Computed values

According to transition-state theory on HSE06-D3(BJ)//r2SCAN+rVV10 (no better than guessing on published processes), the initial uptake of AsH3 with no inhibitor on bare Si(100), with buckled dimers (p(2×2)) versus dried amorphous SiO2, with strained, exposed Si and 1.4 free OH per nm² (P_prec = 10 Pa) (remark: r2SCAN+rVV10 missed its lab check on sticking probabilities; first steps on ideal surfaces, not a film's selectivity; one patch of a glass that a learned potential made; the limits are for a further step that takes 1 s or no time; the slab has a lower form; this approach missed its lab check on selectivity) has a lower limit of log10 of the uptake-rate selectivity for bare Si over dried SiO2 at 600 °C of 4.1 and an upper bound on log10 of the uptake rate ratio of bare Si to dried SiO2 at 600 °C of 8.0.